First-principles data

- Mg2ZnO3 [P-3m1], (10-10) surface, 5.2 Å film: PBE (remark: doubtful: it includes the strain energy of another functional's geometry) surface energy 2.44 J/m2
- TaNb3C4 [Pm-3m]: r2SCAN highest zone-centre vibration of the computed cell 587.0 cm⁻¹, energy of mixing from TaC and NbC in the Fm-3m structure -2.004 meV/atom
- CSi3 [#115], As incorporated on the C sublattice (AsC), 25% As substitution: PBE+D3(BJ) density of states within about 0.4 eV of the Fermi level 0.155 states/eV per atom
- Ti4CN3 [#166]: PET-OMat-S (machine-learned potential) volume 9.8 Å³/atom
- BeGeAs2 (11-20) surface [#160], 5.7 Å thick film: PBE+D3(BJ) (remark: doubtful: it includes the strain energy of another functional's geometry) surface energy 1.01 J/m2
- Ba4BiSb [#107]: PBE density of states within about 0.4 eV of the Fermi level 0.613 states/eV per atom
- TiZrS2Se2 [#164]: PBE+D3(BJ) density of states within about 0.4 eV of the Fermi level 0.275 states/eV per atom
- AlBNP [R3m], neutral Al-on-P antisite, 28-atom cell, from the pure elements: PBE+D3(BJ) defect formation energy 4.11 eV
- tetragonal BaTiO3, neutral O-site vacancy (VO) (next to 1 Ti), 30-atom host supercell: PBEsol (remark: doubtful: the moment doesn't fit the electron count, so bands are partly filled on this k-mesh) calculated widest gap near the Fermi level 2.010 eV, calculated gap between filled and empty levels 0.000 eV; vs lab value: BaTiO3 (P4mm): band gap 3.2 eV (undoped)
- CaCd2P2 [P-3m1], K substituting for Ca, 1 in 6: PBEsol lattice constant a 4.260 Å, lattice constant c 7.008 Å, mean distance from the doped site to its 6 nearest neighbours 3.078 Å, change in volume per atom 1.511 %
- IrAl5Cu [P-6m2]: PBE lattice constant a 2.876 Å, lattice constant c 29.83 Å
- Pb3CdTe4 [C2/m], (100) surface, 21.9 Å film: HSE06@PBE calculated band gap 0.93 eV